Computed values

formula; case; functional; remark; result
4H-SiC (P63mc) with Sb on 2.78% of the Si sites (1.3×10²¹ cm⁻³); periodic array of neutral dopants, site beside 4 C (quasi-cubic), at the undoped r2SCAN lattice, site symmetry 3m, no spin-orbit coupling; HSE06 on r2SCAN geometries; "not checked against measurements; another form is close in energy, and other methods may prefer it"; "E_V(doped) − E_V(undoped) with the host cores aligned -0.049 eV; spectral weight retained by the valence band edge 99 %; Sb contribution to the valence band maximum 1.2 %; conduction-band shift ΔE_c relative to the undoped crystal, aligned at the host cores -0.133 eV; unfolded spectral weight of the conduction band minimum 99 %; Sb character at the bottom of the conduction band 7.1 %"
an isolated pair of neutral Y and Tl atoms; lowest electronic state found, spin-unrestricted; scalar-relativistic r2SCAN; -; "number of excess majority-spin electrons at a distance of 0.35 Å 0.00; number of excess majority-spin electrons at a distance of 0.4 Å 4; number of excess majority-spin electrons at a distance of 0.45 Å 6; number of excess majority-spin electrons at a distance of 0.5 Å 4; number of excess majority-spin electrons at a distance of 0.6 Å 4; number of excess majority-spin electrons at a distance of 0.7 Å 2"
amorphous InGaZnO4 with a low mass density of 5.24 g cm⁻³; "O atom (bonded to 1 In, 1 Ga and 1 Zn; 3.28 Å from the defect) at interstitial H (charge -1; as H on metal; nearest metals In at 1.8 Å, Zn at 2.7 Å, Zn at 2.7 Å, Ga at 2.9 Å and Ga at 3.3 Å)"; HSE06 on r2SCAN geometries; "such values missed their lab check; a learned potential made the glass; usually not the lowest form at this charge"; ¹⁷O NMR quadrupolar coupling parameter C_Q 5.30 MHz
ligand exchange reaction [Co(H2O)6]³⁺ + C3H3N2⁻ → [Co(C3H4N2)(OH)(H2O)4]²⁺ + H2O in water; ligand, in any protonation state: pyrazole; ωB97M-V/SMD//B3LYP-D4 with no outer waters; "this method missed its lab check; the method's mean absolute error on like measurements is 8.1 log units"; "log K for binding at 25 °C 32.8; ΔG°_rxn(25 °C) -187.4 kJ mol⁻¹"
ZrSi2-type Ge2Lu; (100) top surface, current in that plane and perpendicular to [001], single crystal with fully diffuse surfaces; r2SCAN + a Boltzmann size-effect model; "not checked against measurements; its bulk resistivity comes from a calculation that missed its lab check"; "295 K resistivity of a 5 nm-thick film 69.6 μΩ cm; 295 K resistivity of a 10 nm-thick film 57.6 μΩ cm; 295 K resistivity of a 20 nm-thick film 51.5 μΩ cm"
the product complex of the gas-phase ligand exchange HfF4 + SiH2Cl2 → HfClF3 + SiH2ClF; singlet; ωB97M-V//ωB97X-D3(BJ); not checked against measurements; 298 K enthalpy referenced to the isolated reactants -59.5 kJ mol⁻¹
cyclo[CCHCHCHCH] adsorbed on W(110); -; rev-vdW-DF2; this method missed its lab check; formation energy relative to CH4(g) and H2(g) 3.96 eV
SF6 on clean Si(100)-p(2×2) with buckled dimers; coverage 0.85 per nm², intact; HSE06-D3//r2SCAN+rVV10; "the same calculation in r2SCAN+rVV10 missed its lab check; at best metastable, as a reacted form is lower in r2SCAN+rVV10"; electronic adsorption energy ΔE_ads, exothermic negative -0.27 eV